Simulation summary

| Crystal | Space group | Case | Method | Remark | Result |
|---|---|---|---|---|---|
| Pt2NiAl3 | R3m | +1% biaxial strain in the (11-20) plane | DFT (PBEsol) | - | density of electronic states g(E) within roughly 0.2 eV on either side of the Fermi level 0.461 states/eV per atom; ΔE vs. the undeformed cell 0.883 meV/atom; mean biaxial stress (tension positive) 0.903 GPa |
| TaNb5As2P4 | Imm2, No. 44 | - | vdW-DF3-opt2 | doubtful: it includes the strain energy of another functional's geometry | enthalpy of formation -0.91 eV atom⁻¹ |
| Ga4P3Sb | Amm2, No. 38 | - | WC | - | atomic volume 22.5 Å³ per atom |
| Hf3Zn | Pm-3m, No. 221 | - | WC | - | atomic volume 19.2 Å³ per atom |